First-principles data

crystal & symmetry & measured & method & result \\
\hline
tetragonal Ag$_{2}$O & P4$_{2}$/mmc, No. 131 & Ag2O (Pn-3m): cohesive energy 849.32 kJ/mol (298 K); Ag2O (cubic, Pn-3m): density 7.22 g/cm³ (298 K) & PBE & density 8.72 g/cm^3; energy relative to competing phases 112 meV atom⁻¹; cohesive energy per atom 2.70 eV atom⁻¹; electronic DOS g(E$_{F}$) 0.29 per eV per atom \\
monoclinic NiMnO$_{4}$H$_{2}$ & Pm, No. 6 & - & r²SCAN+U+rVV10 & density 4.39 g/cm^3; energy relative to competing phases 37 meV atom⁻¹ \\
triclinic Bi$_{3}$Na$_{7}$O$_{10}$ & P$\bar{1}$, No. 2 & - & r2SCAN & density 5.99 g/cm^3; energy relative to competing phases 12 meV atom⁻¹; cohesive energy per atom 3.64 eV atom⁻¹ \\
In2IBr & P4/mmm & - & PBE & density 4.42 g/cm^3; energy relative to competing phases 23 meV atom⁻¹; cohesive energy per atom 2.39 eV atom⁻¹ \\
rhombohedral MoTaKO$_{6}$ & R3, No. 146 & - & r2SCAN & density 4.54 g/cm^3; energy relative to competing phases 83 meV atom⁻¹; cohesive energy per atom 6.00 eV atom⁻¹ \\
half-Heusler SnRhNb & - & density 9.06 g/cm³ (AgAsMg type, powder, X-ray density) & PBE & density 8.77 g/cm^3; energy relative to competing phases -118 meV atom⁻¹; cohesive energy per atom 5.78 eV atom⁻¹ \\
AgCdF4 & C2/m & - & r2SCAN & density 6.12 g/cm^3; energy relative to competing phases 24 meV atom⁻¹; cohesive energy per atom 3.13 eV atom⁻¹ \\
YZr2SbO4 & P4/mmm & - & r2SCAN & density 6.32 g/cm^3; cohesive energy per atom 6.78 eV atom⁻¹; electronic DOS g(E$_{F}$) 0.214 per eV per atom \\
PuPdAs & P63/mmc & - & r2SCAN & density 11.23 g/cm^3; energy relative to competing phases -90 meV atom⁻¹; cohesive energy per atom 4.52 eV atom⁻¹; electronic DOS g(E$_{F}$) 0.20 per eV per atom \\
Ta6CN2 & P-31m & - & r2SCAN & density 15.46 g/cm^3; energy relative to competing phases 13 meV atom⁻¹; cohesive energy per atom 8.12 eV atom⁻¹; electronic DOS g(E$_{F}$) 0.30 per eV per atom \\
AgCrF6 & P-1 & - & r²SCAN+U & density 4.41 g/cm^3; energy relative to competing phases -28 meV atom⁻¹ \\
rhombohedral WZnPb$_{2}$O$_{6}$ & R3, No. 146 & - & r2SCAN & density 9.69 g/cm^3; energy relative to competing phases 42 meV atom⁻¹; cohesive energy per atom 5.00 eV atom⁻¹ \\
clinopyroxene ZnSiO3 & C2/c & ZnSiO3 (ilmenite, R-3): density 5.253 g/cm³ (X-ray density, powder X-ray diffraction) & r2SCAN & density 4.23 g/cm^3; cohesive energy per atom 5.40 eV atom⁻¹ \\
monoclinic HgB$_{2}$O$_{3}$F$_{2}$ & Cm, No. 8 & - & r²SCAN+rVV10 & density 6.26 g/cm^3; cohesive energy per atom 5.20 eV atom⁻¹ \\
trigonal ZrSrTeO$_{6}$ & P312, No. 149 & - & r2SCAN & density 4.99 g/cm^3; energy relative to competing phases 25 meV atom⁻¹; cohesive energy per atom 5.51 eV atom⁻¹ \\
hexagonal Ir$_{5}$La & P6/mmm, No. 191 & - & r2SCAN & density 17.11 g/cm^3; energy relative to competing phases 81 meV atom⁻¹; cohesive energy per atom 6.90 eV atom⁻¹; electronic DOS g(E$_{F}$) 1.24 per eV per atom \\